Calculated properties

hybrid DFT (HSE06) gives Cd₃CaBr₈ [R3̄m, No. 166] a calculated minimum direct energy gap of 4.10 eV, a calculated E_gap with SO coupling of 3.94 eV and a calculated SOC-corrected minimum direct gap of 3.94 eV.
hybrid DFT (HSE06) gives VTlCl₆ [R3̄, No. 148] a calculated minimum direct energy gap of 1.77 eV, a calculated E_gap with SO coupling of 1.61 eV and a calculated SOC-corrected minimum direct gap of 1.76 eV.
hybrid DFT (HSE06) predicts that Y₂HoK₃Se₆ [C2/m, No. 12] (remark: 4f levels left out) has a calculated minimum direct energy gap of 3.29 eV.
r2SCAN+U predicts that CoCs₂P₄O₁₂ [P2₁/c, No. 14] has a calculated minimum direct energy gap of 3.98 eV.